ZrNi₃Ge₂(10-10) slab in P6₃/mmc, 3.4 Å film; DFT (LDA) (remark: doubtful: it includes the strain energy of another functional's geometry); surface energy per unit area: 2.15 J m-2
Cu2HfS3 in C2/m, (110) surface, 10.8 Å film; DFT-PBEsol; surface energy per unit area: 0.64 J m-2
AgCu9 in C2/m, (010) surface, 7.2 Å film; DFT-PBEsol; surface energy per unit area: 1.71 J m-2
BaHOBr in Pnma, (010) surface, 10.8 Å film; DFT (r2SCAN); surface energy per unit area: 0.36 J m-2
half-Heusler LiZnAs in F-43m, (110) surface, 12.5 Å film; rev-vdW-DF2 (remark: doubtful: it includes the strain energy of another functional's geometry); surface energy per unit area: 0.65 J m-2
Ta₅W₆Mo(001) slab in Immm, 13.5 Å film; hybrid DFT (HSE06) (remark: doubtful: it includes the strain energy of another functional's geometry); surface energy per unit area: 3.26 J m-2
SrAuSbTe₃(010) slab in P2₁/m, 11.0 Å film; DFT (r2SCAN); surface energy per unit area: 0.35 J m-2
NbVSi(001) slab in Pnma, 3.9 Å film; N12 (remark: doubtful: it includes the strain energy of another functional's geometry); surface energy per unit area: 3.16 J m-2
CoNi2Cu in I4/mmm, (100) surface, 5.2 Å film; DFT (LDA); surface energy per unit area: 3.05 J m-2
TaMnGe(10-10) slab in P-62m, 11.1 Å film; HSE12s (remark: doubtful: it includes the strain energy of another functional's geometry); surface energy per unit area: 2.53 J m-2
SrBiO₃(11-20) slab in R-3, 9.1 Å film; DFT (r2SCAN); surface energy per unit area: 0.61 J m-2
Ni₂AgIn(10-10) slab in P-3m1, 10.2 Å film; DFT (LDA) (remark: doubtful: it includes the strain energy of another functional's geometry); surface energy per unit area: 1.55 J m-2
LaTaO4 in Cmc21, (110) surface, 11.4 Å film; GAM (remark: doubtful: it includes the strain energy of another functional's geometry); surface energy per unit area: 0.65 J m-2
U2Co2Sn in P4/mbm, (100) surface, 10.8 Å film; PET-OMat-S (machine-learned potential); surface energy per unit area: 1.41 J m-2
Ag2SiSe3 in P21/c, (010) surface, 10.3 Å film; DFT (r2SCAN); surface energy per unit area: 0.27 J m-2
UIr₂Si₂(100) slab in P4/nmm, 8.1 Å film; hybrid DFT (HSE06) (remark: not the ground state; doubtful: it includes the strain energy of another functional's geometry); surface energy per unit area: 2.04 J m-2